DFT results

Zn(La) in hexagonal La2O3 (space group P-3m1, no. 164) (net magnetization 1 μB (q = 0), 0 μB (q = -1)) was studied in DFT-r2SCAN (remark: the same atoms are lower as another defect; the host also self-traps holes; from an extrapolated curve; such barriers missed their lab check, and real ones can be far lower), where its classical capture barrier from the configuration-coordinate curves (hole capture at charge -1) equals 0.10 eV and its Marcus capture barrier (hole capture at charge -1) equals 0.12 eV.
Vac(C)-Vac(C) in 4H-SiC (C(k) and C(k) sites, total magnetization 1 μ_B (q = -1) and 0 μ_B (q = -2)) was studied in HISS (remark: such barriers missed their lab check, and real ones can be far lower), where its classical capture barrier from the configuration-coordinate curves (electron capture at charge -1) equals 0.00 eV and its Marcus capture barrier (electron capture at charge -1) equals 0.00 eV.
C on Si's site next to Zn on Si's site in diamond cubic Si (space group Fd-3m) (net spin 1 μB at charge -1 and 0 μB at charge -2) was studied in DFT-r2SCAN (remark: such barriers missed their lab check, and real ones can be far lower), where its classical capture barrier from the configuration-coordinate curves (electron capture at charge -1) equals 0.07 eV, its Marcus capture barrier (electron capture at charge -1) equals 0.14 eV and its Marcus capture barrier (hole capture at charge -2) equals 0.48 eV.
N(O) in monoclinic HfO2 (space group P2_1/c, no. 14) (3-fold Hf-coordinated O site, mean distance 2.08 Å, total magnetic moment 1 μB for q = +2 and 0 μB for q = +1, metastable configuration for q = +2) was studied in DFT-r2SCAN (remark: one charge is never the lowest (negative U); such barriers missed their lab check, and real ones can be far lower), where its classical capture barrier from the configuration-coordinate curves (electron capture at charge +2) equals 1.38 eV.
Sn on Ga's site next to a vacancy of Ga in wurtzite GaN (space group P63mc) (net spin 1 μB at charge -1 and 0 μB at charge -2) was studied in HISS (remark: from an extrapolated curve; such barriers missed their lab check, and real ones can be far lower), where its classical capture barrier from the configuration-coordinate curves (hole capture at charge -2) equals 1.12 eV.
Within DD-r2SCAN, Pt(i) in quartz (SiO2) (space group P3_221, no. 154) (spin-polarized, total moment 1 μB at charge state -1 and 0 μB at charge state -2, not the lowest-energy structure but a metastable one at charge state -2) (remark: one charge is never the lowest (negative U); such barriers missed their lab check, and real ones can be far lower) is found to have a classical capture barrier from the configuration-coordinate curves (electron capture at charge -1) of 0.03 eV and a Marcus capture barrier (electron capture at charge -1) of 0.06 eV.
Within DFT-HSE06, Co(Ge) in diamond-cubic Ge (space group Fd-3m, no. 227) (net magnetization 2 μB (q = -1), 3 μB (q = -2)) (remark: this level is far from its measurements; such barriers missed their lab check, and real ones can be far lower) is found to have a classical capture barrier from the configuration-coordinate curves (electron capture at charge -1) of 0.71 eV, a Marcus capture barrier (electron capture at charge -1) of 1.47 eV and a Marcus capture barrier (hole capture at charge -2) of 0.49 eV.
Be(In) in c-In2O3 (6-fold O-coordinated In site, mean distance 2.19 Å, total magnetic moment 1 μB for q = 0 and 0 μB for q = -1) was studied in DFT-r2SCAN (remark: the same atoms are lower as another defect; the host also self-traps holes; from an extrapolated curve; such barriers missed their lab check, and real ones can be far lower), where its classical capture barrier from the configuration-coordinate curves (hole capture at charge -1) equals 0.00 eV and its Marcus capture barrier (hole capture at charge -1) equals 0.01 eV.
Within DFT-r2SCAN, Te(O) in monoclinic Ga2O3 (3-fold Ga-coordinated O site, mean distance 1.91 Å, total magnetic moment 1 μB for q = +3 and 0 μB for q = +2) (remark: one charge is never the lowest (negative U); such barriers missed their lab check, and real ones can be far lower) is found to have a classical capture barrier from the configuration-coordinate curves (electron capture at charge +3) of 0.45 eV and a Marcus capture barrier (electron capture at charge +3) of 0.39 eV.
C(N) in 2H-AlN (net magnetization 1 μB (q = +4), 0 μB (q = +3)) was studied in DD-r2SCAN (remark: it has rearranged away from the named sites; one charge is never the lowest (negative U); a lower electronic state was found; an unsure charge correction; such barriers missed their lab check, and real ones can be far lower), where its classical capture barrier from the configuration-coordinate curves (hole capture at charge +3) equals 0.03 eV and its Marcus capture barrier (hole capture at charge +3) equals 0.02 eV.
P(O) in ZnGaInO4 (space group P2/m, no. 10) (cation-ordered structure, O site coordinated by 3 In + 1 Zn, average distance 2.12 Å, total magnetic moment 0 μB for q = +7 and 1 μB for q = +6, metastable configuration for q = +7) was studied in DFT-r2SCAN (remark: it has rearranged away from the named sites; one charge is never the lowest (negative U); an unsure charge correction; one vibration describes it poorly; one charge would lose its carrier to a band; from an extrapolated curve; such barriers missed their lab check, and real ones can be far lower), where its classical capture barrier from the configuration-coordinate curves (electron capture at charge +7) equals 0.21 eV, its Marcus capture barrier (electron capture at charge +7) equals 0.18 eV and its Marcus capture barrier (hole capture at charge +6) equals 0.60 eV.
Ir(i) in α-Al2O3 (net magnetization 1 μB (q = +2), 0 μB (q = +1)) was studied in HISS (remark: such barriers missed their lab check, and real ones can be far lower), where its classical capture barrier from the configuration-coordinate curves (electron capture at charge +2) equals 1.19 eV, its Marcus capture barrier (electron capture at charge +2) equals 0.52 eV and its Marcus capture barrier (hole capture at charge +1) equals 1.31 eV.
Within DFT-r2SCAN, C(i) in beta-Si3N4 (net magnetization 0 μB (q = +4), 1 μB (q = +3)) (remark: a lower electronic state was found; an unsure charge correction; one charge would lose its carrier to a band; the carrier changes its orbital on the way; such barriers missed their lab check, and real ones can be far lower) is found to have a classical capture barrier from the configuration-coordinate curves (hole capture at charge +3) of 0.64 eV and a Marcus capture barrier (hole capture at charge +3) of 0.62 eV.
Within DFT-HSE06, Vac(Si)-F(i) in zinc-blende SiGe (chemically ordered alloy, total spin moment of 0 μ_B in the +1 charge state and 1 μ_B in the 0 charge state) (remark: the same atoms are lower as another defect; the carrier changes its orbital on the way; from an extrapolated curve; such barriers missed their lab check, and real ones can be far lower) is found to have a classical capture barrier from the configuration-coordinate curves (electron capture at charge +1) of 0.42 eV.